Compound & Case & Theory & Remark & Anharmonic wavenumber (Morse estimate) [cm-1] \\
\hline
alpha-cristobalite SiO2 (101) surface carrying 4.9 × 10¹⁴ single silanols/cm² & band of the O-H stretch of hydrogen-bonded OH bonded to Si (the higher in wavenumber of 2 such; one mode per cell) at the reacting site after the step Sn-O-H* + HfCl4 → Sn-O-HfCl3* + HCl (earlier: SnCl4 binds at O-H and loses Cl as HCl, then H2O replaces the grafted group's Cl with OH, releasing HCl (three times)), cell area 1.6 nm² & r²SCAN+rVV10 & such values missed their lab check in r2SCAN+rVV10; the product may have lower forms; rough for a hydrogen-bonded group & 3472 \\